Simulation summary

- gaseous SeEt2, name: diethylselenium: ωB97M-V//ωB97X-D3(BJ) (remark: the ion is at best metastable) Se 4p character of the added electron's orbital in the dissociated anion 94 %, RMS orbital radius r_rms of the additional electron in the fragmented negative ion 1.6 Å